First-principles data

According to DFT (PBEsol), Ruddlesden-Popper Sr2TiO4 with 2 Al for Ti and 1 O vacancy in 4 formula units (lowest arrangement found, stress-free, space group Cmmm) (remark: not checked against measurements) has a frequency of the lowest optical mode at Γ in the 27-atom cell without LO-TO splitting of 74 1/cm and a frequency of the hardest optical Γ mode in the 27-atom cell with no LO-TO correction of 884 1/cm.
According to DFT (PBEsol), the perovskite compound SrHfO<sub>3</sub> ((001) film, +1% biaxial epitaxial strain, Pnma) (remark: not checked against measurements) has a frequency of the lowest optical mode at Γ in the 20-atom cell without LO-TO splitting of 80 1/cm and a frequency of the hardest optical Γ mode in the 20-atom cell with no LO-TO correction of 799 1/cm.